Computed values

We ran DFT (r2SCAN) on Sr3ZnO4 (Amm2, No. 38) and found that its electron band mass is 0.40 m₀.
When Pd2PtCd2S8 (C2/m, No. 12) is calculated with DFT (r2SCAN) (remark: doubtful), the electron band mass is 0.67 m₀.
When ordered Ga0.125Sc0.875N (R-3m, No. 166) is calculated with DFT (r2SCAN), the electron band mass is 0.32 m₀.
When unstrained CaO (phase not stated) is measured, the electron mass is 0.5 m_e (700 K, Hall mobility). When rock-salt CaO (-3.6% biaxial strain in the (110) plane, other dimensions held) is calculated with rVV10, the electron band mass is 0.55 m₀.
We ran SCAN+rVV10 on In2GeCl6 (P-3m1, No. 164) and found that its electron band mass is 0.65 m₀.
When Cu2B2S3Se (Pc, No. 7) is calculated with DFT (r2SCAN), the electron band mass is 0.43 m₀.
We ran DFT (r2SCAN) on BaPdS2 (Cmcm, No. 63) (-3% biaxial strain in the (001) plane) and found that its electron band mass is 0.59 m₀.
As measured, SiO2 (amorphous) has an electron mass of 0.5 m_e (film, tunnelling effective mass, thermally grown thin oxide, Fowler-Nordheim tunnelling). We ran DFT (r2SCAN) on β-cristobalite SiO2 (I-42d, No. 122) (+4.5% shear strain between [100] and [001]) and found that its electron band mass is 0.55 m₀.
We ran mTASK on SrMg5Bi4 (P-3m1, No. 164) and found that its electron band mass is 0.29 m₀.
As measured, unstrained SiC (α, P63mc) has an electron mass of 0.6 m_e (averaged effective mass). When SiC (P3m1, No. 156) (+0.75% shear strain between [11-20] and [0001]) is calculated with DFT (LDA) (remark: doubtful), the electron band mass is 0.35 m₀.
When PbNi2Cl6 (P-31m, No. 162) is calculated with TASK, the electron band mass is 2.41 m₀.
We ran DFT (r2SCAN) on In2Ga2GeO8 (C2/m, No. 12) (-3% biaxial strain in the (001) plane, other dimensions held) and found that its electron band mass is 0.28 m₀.
When SrO2 (Pnma, No. 62) is calculated with DFT-PBEsol (remark: doubtful: the k-points may have missed a band edge, or a crossing of bands), the electron band mass is 1.13 m₀.
We ran r2SCAN+rVV10 on Pb3STeSe (C2/m) (-2.4% biaxial strain in the (100) plane) and found that its electron band mass is 0.14 m₀.
We ran DFT (LDA) on NaNbO3 (P4mm, No. 99) (+1.8% shear strain between [001] and [110]) and found that its electron band mass is 0.42 m₀.
We ran rVV10 on C10H2Br2O2S2 (C2/c, No. 15) and found that its electron band mass is 3.84 m₀.